DFT results

Ag4Au7Al [P-3m1] | r²SCAN | optical reflectivity R at 450 nm 55 % | optical reflectivity R at 550 nm 76 % | optical reflectivity R at 633 nm 85 % | optical reflectivity R at 650 nm 86 %
MgCu2-type Fe2Pr | r²SCAN | optical reflectivity R at 450 nm 54 % | optical reflectivity R at 550 nm 57 % | optical reflectivity R at 633 nm 61 % | optical reflectivity R at 650 nm 60 %
Y2Pd5Cu5 [Pmmm] | r²SCAN | optical reflectivity R at 450 nm 61 % | optical reflectivity R at 550 nm 63 % | optical reflectivity R at 633 nm 64 % | optical reflectivity R at 650 nm 64 %
Hf2Al3Si2 (hafnium aluminum silicide) [C2/m] | r²SCAN | optical reflectivity R at 450 nm 54 % | optical reflectivity R at 550 nm 52 % | optical reflectivity R at 633 nm 55 % | optical reflectivity R at 650 nm 55 %
intermetallic Li3Au3Zn2 [Immm] | r²SCAN | optical reflectivity R at 450 nm 68 % | optical reflectivity R at 550 nm 75 % | optical reflectivity R at 633 nm 76 % | optical reflectivity R at 650 nm 76 %
intermetallic La4Rh3Ga [Pmm2] | r²SCAN | optical reflectivity R at 450 nm 52 % | optical reflectivity R at 550 nm 55 % | optical reflectivity R at 633 nm 54 % | optical reflectivity R at 650 nm 54 %
La2Ir4InSb3 (lanthanum iridium indium antimonide) [P-4m2] | r²SCAN | optical reflectivity R at 450 nm 43 % | optical reflectivity R at 550 nm 44 % | optical reflectivity R at 633 nm 43 % | optical reflectivity R at 650 nm 43 %
Y2IrPdAl4 [Amm2] | r²SCAN | optical reflectivity R at 450 nm 46 % | optical reflectivity R at 550 nm 53 % | optical reflectivity R at 633 nm 57 % | optical reflectivity R at 650 nm 58 %
Sr2Mg4Sn3Ge (strontium magnesium tin germanide) [P-4m2] | r²SCAN | optical reflectivity R at 450 nm 56 % | optical reflectivity R at 550 nm 47 % | optical reflectivity R at 633 nm 38 % | optical reflectivity R at 650 nm 37 %
La2Pd3PtGe4 [P-4m2] | r²SCAN | optical reflectivity R at 450 nm 40 % | optical reflectivity R at 550 nm 48 % | optical reflectivity R at 633 nm 51 % | optical reflectivity R at 650 nm 53 %
CaZnAs2 [P4/nmm] | r²SCAN | optical reflectivity R at 450 nm 33 % | optical reflectivity R at 550 nm 23 % | optical reflectivity R at 633 nm 31 % | optical reflectivity R at 650 nm 36 %
intermetallic Ag6Au [R-3m] | r²SCAN | optical reflectivity R at 450 nm 78 % | optical reflectivity R at 550 nm 95 % | optical reflectivity R at 633 nm 96 % | optical reflectivity R at 650 nm 96 %
Nb2CoPt [P4/mmm] | r²SCAN | optical reflectivity R at 450 nm 56 % | optical reflectivity R at 550 nm 61 % | optical reflectivity R at 633 nm 60 % | optical reflectivity R at 650 nm 62 %
Ca2RhPt3Si4 (calcium rhodium platinum silicide) [P-4m2] | r²SCAN | optical reflectivity R at 450 nm 51 % | optical reflectivity R at 550 nm 60 % | optical reflectivity R at 633 nm 57 % | optical reflectivity R at 650 nm 58 %
intermetallic Sr4PtAg3 [Pmm2] | r²SCAN | optical reflectivity R at 450 nm 50 % | optical reflectivity R at 550 nm 51 % | optical reflectivity R at 633 nm 55 % | optical reflectivity R at 650 nm 55 %
Ca2Pd3InGe4 (calcium palladium indium germanide) [P-4m2] | r²SCAN | optical reflectivity R at 450 nm 36 % | optical reflectivity R at 550 nm 47 % | optical reflectivity R at 633 nm 59 % | optical reflectivity R at 650 nm 61 %